DFT results

MgSiAsP in P1, P1 order with 58% unlike pairs; DFT-LDA; reciprocal of the direction-averaged inverse hole effective mass: 0.276 mₑ
hafnium oxysulfide in P213, -3% uniaxial strain along [001]; TPSS; calculated bandgap energy: 2.77 eV
Mn3Fe2Ni2 in Imm2, at 5 GPa; HSE06 hybrid DFT; density of states N(E) averaged over approximately EF ± 0.2 eV: 0.267 states/eV per atom; spin polarization around the Fermi energy: -24.02 %; largest local magnetic moment (spin contribution): 3.703 μB
CuNiO2 in R-3m; DFT (PBEsol); formation energy per atom: -0.76 eV atom⁻¹
Hf4FeZn in P4/mmm; r2SCAN meta-GGA; density of states N(E) averaged over approximately EF ± 0.2 eV: 0.534 states/eV per atom
Ni2Ge in P4/nmm; MS0 (remark: doubtful: the average over energy may be far from the value at the Fermi level itself, and can even change the other way); density of states N(E) averaged over approximately EF ± 0.2 eV: 0.281 states/eV per atom
Y3Au4As4 in Immm; HSE06 hybrid DFT; density of states N(E) averaged over approximately EF ± 0.4 eV: 0.331 states/eV per atom
CuAu5In2 in Pmm2, +1% biaxial strain in the (010) plane; r2SCAN meta-GGA; E_strained − E_unstrained: 1.172 meV per atom; half-trace of the in-plane stress tensor (compression negative): 0.996 GPa